1. bismuthinite (Bi2S3) (Pnma, orthorhombic), Vac(Bi) defect, Wyckoff site 4c, atomic coordinates 0.01, 0.25, 0.17: HSE06 hybrid DFT trap level Et − Ev (+3/+1) 0.74 eV, trap depth Ec − Et (+3/+1) 1.24 eV, trap level Et − Ev (+1/-3) 1.19 eV, trap depth Ec − Et (+1/-3) 0.79 eV
2. Er2HfS5 (Pnma, orthorhombic), Vac(Er) defect: r2SCAN with HSE06 band edges (remark: 4f levels left out) trap level Et − Ev (+1/-1) 0.71 eV, trap depth Ec − Et (+1/-1) 1.37 eV, trap level Et − Ev (-1/-3) 0.83 eV, trap depth Ec − Et (-1/-3) 1.24 eV
3. CuTiPSe5 (P-1, triclinic), As(Se) defect, 2i site at (0.09, 0.08, 0.29): r2SCAN+rVV10 with HSE06 band edges (remark: further charges may be stable) trap level Et − Ev (+1/0) 0.73 eV, trap depth Ec − Et (+1/0) 0.21 eV
4. w-AlN, Be(Al)-Hf(Al) associate: r2SCAN meta-GGA (remark: at or just beyond a band edge in HSE06) trap level Et − Ev (-1/-2) 5.33 eV
5. CsTaB2O6 (Pmn21, orthorhombic), N(O) defect, crystallographic site 2a located at 0, 0.48, 0.74: DD-RSH-CAM trap level Et − Ev (+1/0) 1.75 eV, trap depth Ec − Et (+1/0) 5.27 eV, trap level Et − Ev (0/-1) 3.91 eV, trap depth Ec − Et (0/-1) 3.11 eV
6. TiS2 (R-3m, rhombohedral), Li(i) defect: HSE06 hybrid DFT trap level Et − Ev (+1/0) 0.66 eV, trap depth Ec − Et (+1/0) 0.00 eV
7. Ba3Sn2P4 (P21/c, monoclinic), Si(P) defect, 4e site (0.47, 0.07, 0.28): r2SCAN+rVV10 with HSE06 band edges (remark: further charges may be stable) trap level Et − Ev (0/-1) 0.61 eV, trap depth Ec − Et (0/-1) 0.74 eV
8. CuSi2P3 (Cc, monoclinic), Mg(Cu) defect: r2SCAN with HSE06 band edges (remark: further charges may be stable) trap level Et − Ev (+1/0) 0.95 eV, trap depth Ec − Et (+1/0) 0.03 eV